Q: What does HSEsol give for Cu2SiP2 (I-42d)?
A: The magnetic moment is 0.00 Bohr magnetons per atom.

Q: What does HSE06 hybrid DFT give for Cs4NiPtAs4 (C2/m)?
A: The calculated band-gap energy is 1.47 eV.

Task: estimate the r2SCAN meta-GGA result for Ba1 Cs1 O4 Ru1 (P4/nmm).
Answer: largest site-resolved magnetic moment 1.26 μ_B, magnetization 0.00 T and energy by which FM order is favored over the best competing order -75 meV per magnetic atom

Task: estimate the r2SCAN+U result for α-CrF4 (P42/mnm).
Answer: calculated min. direct gap 1.52 eV